First-principles data

When the RuO2/o-Hf0.5Zr0.5O2/RuO2 stack in short circuit ((001)-oriented Pca2_1 film, O-terminated (100) electrodes) (8 cation planes thick, ordered alloy, rutile RuO2 strained to fit the film, abrupt single-domain model, polarization counted from cubic fluorite, with 1/2 O removed for each outermost cation at its top interface, polarized toward the top interface, polarity named as it started) is calculated with spin-polarized r2SCAN+rVV10 on geometries relaxed without spin (remark: not checked against measurements; the film didn't stay uniform, so its phase and any polarization are only the starting ones; the relaxation didn't fully converge; an electrode reconstructed; an energy is sensitive to spin; the reference film became distorted at an interface; includes any change in the interface's reconstruction), the energy relative to the stoichiometric interface (O2 reference at 0 K, uncorrected) is 3.42 eV per O removed.
We ran r2SCAN with a full core hole on an O atom (of a hydroxyl; neighbours Zn at 1.99 Å (which has 4 O), Zn at 2.03 Å (4 O), Zn at 2.12 Å (6 O); H at 0.986 Å; 0.99 Å from the defect) at interstitial H (charge +1; as a hydroxyl; nearest metals Zn at 2.3 Å, Zn at 2.4 Å, In at 2.5 Å, Zn at 2.5 Å and Zn at 2.6 Å) in amorphous oxide of In and Zn in the atomic ratio 1:2 (broadening width 1 eV, energies corrected to reproduce the experimental peak in ZnO) (remark: such values missed their lab check; a learned potential made the glass) and found that its oxygen K-edge photoabsorption onset (defined by σ reaching 0.25 Mb) is 533.60 eV, its center of gravity of the O K-edge absorption from 528 to 548 eV is 539.59 eV and its position of the only O K-edge absorption peak is 539.0 eV.
When the reaction SiI2N(CH3)2* → N(CH3)2* + SiI2* on Si-terminated HfSi(210) (axes b < c < a) is calculated with harmonic transition-state theory on RPBE//rev-vdW-DF2 (remark: only an estimate, as no saddle converged), the log10 of the forward rate constant in s⁻¹ at 200 °C is 7.7, the log10 of the forward rate constant in s⁻¹ at 300 °C is 8.5, the log10 of the forward rate constant in s⁻¹ at 400 °C is 9.1 and the log₁₀(k_−1/s⁻¹), reverse step, per site with θ = 1 for each reacting adsorbate, T = 300 °C is 8.7.
We ran r2SCAN on HSE06 geometries on a complex of O-site N and O-site N (N(O)–N(O)) in indium gallium zinc oxide (InGaZnO4) (space group P2/m, No. 10) (Ga and Zn ordered in rows, charge +1, spin 1/2, on the O site with 2 Ga and 2 Zn at a mean 1.99 Å and the O site with 2 Ga and 2 Zn at a mean 1.99 Å, about C2h symmetry, nucleus: O with 2 Ga at 1.88 to 2.16 Å and 2 Zn at 1.97 to 1.99 Å, 3.32 Å from the atom with the most spin, mean of 4 alike) and found that its site spin magnetisation (Voronoi-cell integration) is 0.009 electrons.
When the reaction Si-H + CH3OH → Si-OCH3 + H2 of one molecule with one Si-H bond in a-Si:H with C_H = 10 at.% (simulation cell: H12Si108) (at one typical 1.49 Å bond, attacked Si bonded to 1 H and 3 Si, leaving H bonded to 1 Si) is calculated with r2SCAN on r2SCAN+rVV10 geometries (remark: not checked against measurements; a learned potential made the glass; some cells of the glass have a lower form), the energy of the molecular precursor state relative to the gas-phase molecule plus the empty glass is -0.16 eV.
When the 13 O atoms (those within 4 Å of the defect) at an O vacancy (charge +2; the missing O was bonded to 1 In and 2 Ga; nearest metals Ga at 2.3 Å, Ga at 2.4 Å, In at 2.6 Å, Zn at 2.8 Å and Ga at 3.1 Å) in amorphous In-Ga-Zn oxide (In:Ga:Zn = 2:3:1) is calculated with DFT-r2SCAN (remark: not checked against measurements; a learned potential made the glass; includes a lasting rearrangement of the glass; without the cell's charged background, about 0.2 eV higher per unit of positive charge), the mean O 1s ΔBE (initial state, same atoms, defective minus defect-free) is 0.12 eV.
When O vacancy in amorphous In–W–Zn–O with a cation ratio In:W:Zn of 3:1:2 is calculated with HSE06 (relaxed in HSE06) (remark: a learned potential made the glass; not checked against measurements), the std. dev. over sites of the lowest single-hop barrier for the vacancy to move, charge +2 is 0.31 eV.
When the reaction Al-O + HF → Al-F + H-O of one molecule with one Al-O bond in amorphous LaAlO3 network (one reaction site chosen for a low transition state: 1.76 Å bond, attacked Al 4-fold coordinated by O, leaving O linked to 1 Al and 3 La, making angles of 84°, 123° and 131° with the bond) is calculated with r2SCAN+rVV10 (remark: a learned potential made the glass; other bonds change too; the molecule falls apart with no barrier; the attacked bond doesn't fully break), the zero-point energy correction to the reaction energy (relative to the free gas and the empty glass) is 0.10 eV.
When interstitial C near the interface of SiO2 on 4H-SiC(11-20) (4.6 Å into the amorphous SiO2 from interface 2, bonded to 1 O + 1 Si at charge +2, bonded to 1 O + 2 Si at charge -2) is calculated with DFT-r2SCAN (remark: one site in one model; includes a wider rearrangement of the stack; its rebonding leaves an atom further out short of a bond; not converged with the cell's size; the same calculation in HSE06 missed its lab check), the (+2/0) charge transition level above the VBM of 4H-SiC is 0.61 eV.
We ran LAK on r2SCAN geometries on an O atom (bonded to 2 In and 1 Ga; 2.84 Å from the defect) at an O vacancy holding one H (charge +1; as H on metal; the missing O was bonded to 2 In and 2 Zn; nearest metals Zn at 2.0 Å, In at 2.1 Å, In at 2.1 Å, Ga at 3.7 Å and Ga at 3.7 Å) in amorphous oxide with a metal composition of In:Ga:Zn = 5:1:6 (remark: such values missed their lab check; a learned potential made the glass; includes a lasting rearrangement of the glass) and found that its NQCC C_Q for ¹⁷O is 4.20 MHz.
When the gas-phase abstraction Ru(CH3)Cp(CO)2 + CH3 → Ru(CH2)Cp(CO)2 + CH4 is calculated with transition-state theory with Eckart tunneling on ωB97M-V//ωB97X-D3(BJ) (remark: not checked against measurements), the log10 of the per-collision reaction probability at 100 °C in the high-pressure limit is -9.5, the log10 of the per-collision reaction probability at 200 °C in the high-pressure limit is -8.6, the log10 of the per-collision reaction probability at 300 °C in the high-pressure limit is -7.9 and the log10 of the per-collision reaction probability at 400 °C in the high-pressure limit is -7.3.
When As-site Ag (Ag(As)) in α-arsenic(III) selenide (Wyckoff position 4e, coordinated by 3 Se at 2.42 Å on average) is calculated with r2SCAN+rVV10 with HSE06 band edges (remark: a charge may not be stable; such peaks were too low in GaN), the luminescence band maximum for radiative capture of a hole by the defect with charge -1 is 0.52 eV.
We ran DFT-r2SCAN on an O atom (bonded to 2 Ga and 1 Zn; 2.72 Å from the defect) at an O vacancy holding one H (charge -1; as H on metal; the missing O was bonded to 2 Ga and 2 Zn; nearest metals Ga at 1.1 Å, Ga at 1.7 Å, Zn at 2.3 Å, Zn at 2.4 Å and Zn at 3.5 Å) in amorphous Ga-Zn oxide (Ga:Zn = 1:1) (remark: such values missed their lab check; a learned potential made the glass; metals trap two of the electrons) and found that its NQCC C_Q for ¹⁷O is 5.70 MHz and its η (EFG) is 0.11.
We ran rev-vdW-DF2 on gaseous Ta(C15H28N3)2(C3H9NSi)(NMe2) (C15H28N3 has SMILES CN(C)C(=NC1CCCCC1)[N-]C1CCCCC1, C3H9NSi has SMILES C[Si](C)(C)[N-2]) (from the crystal with space group P21/c, Z = 4 per primitive cell) and found that its dipole moment is 3.55 D and its average Ta–N bond length is 2.146 Å.
When H3PO4 cleavage of the Si–O bond at a SiF–O corner of an otherwise H-terminated Si4O6 cage, a SiO2 cluster model, in water (1 M etchant, 3 more waters treated explicitly, associative channel) is calculated with ωB97M-V/C-PCM//B3LYP-D4 (remark: this method missed its lab check), the G_rel of the 1st intermediate (adduct, T = 25 °C, referenced to separated reactants) is 16.1 kJ mol⁻¹.
We ran transition-state theory on rev-vdW-DF2//r2SCAN+rVV10 on the reaction Si(SiH3)4(g) + H* → Si(SiH3)3* + SiH4(g) (exchange with a surface group; the two bonds swap partners) at a surface Si atom on H/Si(001)-(2×1) surface (in-plane supercell area of 2.36 nm²) (remark: not checked against measurements) and found that its log10 of the rate constant (s⁻¹) for reaction from the adsorbed state at 400 °C is -6.3, its log10 of the rate constant (s⁻¹) for reaction from the adsorbed state at 600 °C is -2.1, its log10 of the rate constant (s⁻¹) for reaction from the adsorbed state at 800 °C is 0.6 and its log10 of the rate constant (s⁻¹) for reaction from the adsorbed state at 1000 °C is 2.4.
When C on the Si site at the coincidence interface between tetragonal MoSi2(110) and Ta-terminated TaN(0001) in the WC structure (one solute per 0.71 nm² of interface, lattice-matched at 4:9 surface cells with a 0.1° twist, mismatch strain of 2.8% and 2.5% taken up by TaN) is calculated with DFT-r2SCAN (remark: not checked against measurements; an idealized interface, with no sites tried inside the TaN; the host has moments that may be an artifact; the conductor would break within itself first), the ΔE_seg (substitutional site in bulk MoSi2 → TaN fracture surface, < 0 if bound) is -3.59 eV.
When an extra K atom in amorphous Ta2N (relaxed from the largest voids, mean over sites) is calculated with PBEsol on r2SCAN geometries (remark: the same calculation in r2SCAN missed its lab check; a learned potential made the glass; an estimate, as the glass settled further at some sites; single hops understate the barrier to diffusion), the solution energy at the easiest hop's saddle against bulk K is 6.20 eV.
We ran LC-ωPBE-D3(BJ)/SMD//B3LYP-D4 on the aqueous cleavage of the Si-N bond of Si(NH2)2(OH)-N(SiH3)2 (a cluster model of silicon nitride) by H2F3⁻ (3 further explicit waters, etchant at 1 mol/L, associative path) (remark: this method missed its lab check; probably overstates the barrier, as another protonated group would leave first; ωB97M-V's Si-N barriers are far below those from measured etch rates) and found that its Gibbs free energy of activation ΔG‡ at 25 °C for the greatest climb from the reactants or any previously reached minimum is 78.8 kJ mol⁻¹ and its log10 of the Eyring rate constant per bond (s⁻¹) at 25 °C and 1 M etchant is -1.0.
When the ligand redistribution Pt(CH2CHCH2)2(g) + Ga(CH3)3(g) → Pt(CH2CHCH2)(CH3)(g) + Ga(CH2CHCH2)(CH3)2(g) is calculated with transition-state theory with Eckart tunneling on ωB97M-V//ωB97X-D3(BJ) (remark: not checked against measurements; a lower saddle may exist), the log10 k_HPL at 100 °C (k in cm³/molecule/s) is -25.0, the log10 k_HPL at 200 °C (k in cm³/molecule/s) is -21.4, the log10 k_HPL at 300 °C (k in cm³/molecule/s) is -19.9 and the log10 k_HPL at 400 °C (k in cm³/molecule/s) is -19.1.
When SiH3 on the Si-terminated (111) surface of NiSi2 precovered with 7.8 Cl/nm² (in-plane cell area 1.15 nm²) is calculated with r2SCAN+rVV10//rev-vdW-DF2 (remark: the same calculation in rev-vdW-DF2 missed its lab check on clean surfaces; the surface itself rearranges; the layer rearranges into a higher form than its reference, and a lower one may exist), the ΔE_form (ref. SiH4(g) and H2(g)) is 0.77 eV and the adsorption energy penalty vs. the clean surface (positive = weaker binding) is 1.52 eV.
When Hf migration by the vacancy mechanism in ZrSi2 (space group Cmcm) (on Zr's site, paired with a vacancy of Zr, axes c < a < b) is calculated with RPBE on r2SCAN geometries (remark: not checked against measurements; activation energies built on it missed their lab check), the in-plane migration barrier, (010) plane is 5.04 eV, the upper bound on the barrier to 3D long-range migration, Em is 5.59 eV and the maximum saddle-point energy of the dopant-moving jumps, with the lowest dopant–vacancy pair as zero is 4.90 eV.
We ran harmonic transition-state theory on r2SCAN+rVV10//rev-vdW-DF2 on the reaction Ti(CH3)2Cp2* + H* → Ti(CH3)Cp2* + CH4* on Si-terminated C54-TiSi2(111) precovered with 13.2 H per nm² (1.82 nm² cell) (remark: the same calculation in rev-vdW-DF2 missed its lab check on clean surfaces' barriers; the surface itself rearranges; the layer rearranges into a lower form than its reference; the layer has a lower arrangement that the search missed; the search may have missed a lower arrangement of the layer; may include a further rebuilding of the surface; only an estimate, as no saddle converged; may be too fast, as any rise to the separated fragments isn't counted) and found that its lg(kf/s⁻¹) at 200 °C, site-normalised, unit coverages is 1.6, its lg(kf/s⁻¹) at 300 °C, site-normalised, unit coverages is 3.5 and its lg(kf/s⁻¹) at 400 °C, site-normalised, unit coverages is 4.9.
When a complex of a C interstitial defect and a La vacancy (C(i)–V(La)) in LaAl2 (space group Fd-3m, No. 227) is calculated with PBEsol + defect scattering theory (remark: not checked against measurements; a host atom left its site as it relaxed), the Δρ0/c in the dilute limit is 65.8 μΩ cm per at.%.